Simulation summary

1. Ni8Cu [I4/mmm]: GGA-PBEsol enthalpy of formation 0.02 eV/atom
2. PtCa₂O₄ [Pbam]: GGA-PBEsol lowest zone-center optical phonon frequency (negative if imaginary) 95.36 cm⁻¹
3. Zn₂CuBa [R3̄m], point defect Znᵢ⁰, pure-element reservoirs, 32-atom supercell: GGA-PBEsol defect formation energy 0.23 eV
4. ordered W₀.₈₇₅Mo₀.₁₂₅ [Im3̄m], point defect V_W⁰ (next to 8 W), supercell size: 32 atoms, chemical potential limit: W-rich: SG4 (remark: doubtful: it includes the strain energy of another functional's geometry) defect formation energy 3.84 eV
5. MgCd2Zn3S6 [P3m1], As substituting for S (site 3 of 6), 1 in 24: r2SCAN+D4 (remark: doubtful: the moment doesn't fit the electron count, so bands are partly filled on this k-mesh) net spin magnetic moment per cell 0.778 Bohr magnetons, largest atomic spin magnetic moment 0.251 Bohr magnetons
6. BiLaO₂Te [P2₁/m]: HSE average distance from Te to its 11 nearest neighbors 3.531 Å
7. Al₅GaSc₂N₈ [Cm], point defect V_Al⁰ (site 4 of 4), pure-element reservoirs, 64-atom supercell: r²SCAN defect formation energy 9.02 eV
8. Ga₃InAs₂Sb₂ [Cm]: HSE (remark: doubtful: it includes the strain energy of another functional's geometry) enthalpy of formation -0.32 eV/atom
9. HP3-SiS₂, point defect Sb_Si, site fraction 1/8: PBEsol+D3(BJ) (remark: doubtful: the moment doesn't fit the electron count, so bands are partly filled on this k-mesh) net spin magnetic moment per cell 0.780 Bohr magnetons, largest atomic spin magnetic moment 0.088 Bohr magnetons
10. MnYC₂ [P6₃/mmc]: r²SCAN (remark: doubtful: it includes the strain energy of another functional's geometry) enthalpy of formation -0.36 eV/atom
11. AlHg₂CuSe₄ [Pmn2₁]: PET-OMat-S (machine-learned potential) enthalpy of formation -0.40 eV/atom
12. Bi₂CdK₄ [R3̄m], (112̄0) slab, film thickness 6.1 Å: r²SCAN ionisation energy 2.64 eV